Ir₂FeIn in No. 123, P4/mmm configuration, 33% heteroatomic pairs by PBEsol -> average DOS within approximately ±0.4 eV of the Fermi level 0.937 states/eV per atom, spin polarization near the Fermi level 2.88 %, max. atomic spin moment ms 2.528 μ_B, relative energy E_rel (reference: Fm3̄m ordering) -75.09 meV/atom
Mn2HfZr2S8 in C2/m by LDA (VWN) -> average DOS within approximately ±0.4 eV of the Fermi level 0.285 states/eV per atom, spin polarization near the Fermi level -0.26 %, max. atomic spin moment ms 3.902 μ_B
Yb4SiSe3 in Pmmm by PBEsol (remark: doubtful: the average over energy may be far from the value at the Fermi level itself, and can even change the other way) -> average DOS within approximately ±0.4 eV of the Fermi level 6.039 states/eV per atom
Cd3S2Te in P-3m1 by optPBE-vdW -> average DOS within approximately ±0.4 eV of the Fermi level 0.201 states/eV per atom
Ta₄Te₇S in No. 6, biaxially strained by +4.5% in the (001) plane, cell otherwise fixed by r²SCAN+rVV10 -> average DOS within approximately ±0.4 eV of the Fermi level 0.545 states/eV per atom
C₂Cl₄N₃Bi in No. 63 by optB88-vdW -> average DOS within approximately ±0.4 eV of the Fermi level 0.508 states/eV per atom
RhCoRu2Ni2 in Cm, at 16 GPa by r2SCAN -> average DOS within approximately ±0.4 eV of the Fermi level 1.124 states/eV per atom, spin polarization near the Fermi level -7.88 %, max. atomic spin moment ms 1.927 μ_B
AgInSe2 in R3m, Pm order with 50% unlike pairs by r2SCAN -> average DOS within approximately ±0.4 eV of the Fermi level 0.142 states/eV per atom
SnPt₂Sr₅ in No. 140 by OFR2 -> average DOS within approximately ±0.4 eV of the Fermi level 0.566 states/eV per atom
MnFe15 in Pm-3m by LAK -> average DOS within approximately ±0.4 eV of the Fermi level 0.665 states/eV per atom, spin polarization near the Fermi level -65.71 %, max. atomic spin moment ms 3.528 μ_B
In₉Ir₂Sr in No. 191, (112̄0) biaxial strain, ε = -2.4% by r2SCAN -> average DOS within approximately ±0.4 eV of the Fermi level 0.267 states/eV per atom, strain energy per atom 9.946 meV/atom, mean in-plane stress σ∥ (positive = tensile) -2.653 GPa
Ta3W2Mo in Cmmm, +1% biaxial strain in the (100) plane, other dimensions held by r2SCAN -> average DOS within approximately ±0.4 eV of the Fermi level 0.781 states/eV per atom, mean in-plane stress σ∥ (positive = tensile) 5.099 GPa
FePd8Cu2 in C2/m, -1% biaxial strain in the (001) plane by PBEsol -> average DOS within approximately ±0.4 eV of the Fermi level 0.991 states/eV per atom, spin polarization near the Fermi level -17.09 %, max. atomic spin moment ms 3.335 μ_B, strain energy per atom 2.465 meV/atom, mean in-plane stress σ∥ (positive = tensile) -2.974 GPa
PdCoIr₂Si₂ in No. 156, biaxially strained by -3% in the (0001) plane, cell otherwise fixed by PBEsol -> average DOS within approximately ±0.4 eV of the Fermi level 0.597 states/eV per atom, spin polarization near the Fermi level -22.84 %, max. atomic spin moment ms 0.917 μ_B, strain energy per atom 49.92 meV/atom, mean in-plane stress σ∥ (positive = tensile) -22.34 GPa
Bi₄InAlSe₈ in No. 10, -1% strain applied along the [100] axis by PBEsol+D3(BJ) -> average DOS within approximately ±0.4 eV of the Fermi level 0.380 states/eV per atom
NbW3S4Se4 in P-6m2, -3% biaxial strain in the (0001) plane by rev-vdW-DF2 -> average DOS within approximately ±0.4 eV of the Fermi level 0.285 states/eV per atom, strain energy per atom 27.67 meV/atom, mean in-plane stress σ∥ (positive = tensile) -7.258 GPa
Cd₅S₂Se₂Te in No. 1, Cm configuration, 58% heteroatomic pairs by r2SCAN (remark: doubtful: this method may have relaxed the cell to another structure than the given one) -> average DOS within approximately ±0.4 eV of the Fermi level 0.096 states/eV per atom, relative energy E_rel (reference: C2/m ordering) 0.155 meV/atom
C14 Laves phase Re₂U by r2SCAN -> average DOS within approximately ±0.4 eV of the Fermi level 1.650 states/eV per atom
Ni₇PdPtFe₃ in No. 47 by LDA -> average DOS within approximately ±0.4 eV of the Fermi level 0.982 states/eV per atom, spin polarization near the Fermi level -59.92 %, max. atomic spin moment ms 2.971 μ_B
Ni₄RuCo₃Si₄ in No. 8 by r2SCAN (remark: doubtful: the cells may be in different spin or electronic states, so their differences needn't come from the stated change) -> average DOS within approximately ±0.4 eV of the Fermi level 0.461 states/eV per atom
Mn2Fe3Pt3 in R3m, at 9 GPa by r2SCAN -> average DOS within approximately ±0.4 eV of the Fermi level 0.586 states/eV per atom, max. atomic spin moment ms 3.681 μ_B
Si₃C₂Sn in No. 156 by optB88-vdW -> average DOS within approximately ±0.4 eV of the Fermi level 0.102 states/eV per atom
MgScAu4Zn2 in R3m, R3m order with 75% unlike pairs by r2SCAN -> average DOS within approximately ±0.4 eV of the Fermi level 0.351 states/eV per atom, total energy minus that of the R3̄m configuration in which 100% of pairs are unlike 14.00 meV/atom
PdNiNb in No. 59 by HSE06 -> average DOS within approximately ±0.4 eV of the Fermi level 0.474 states/eV per atom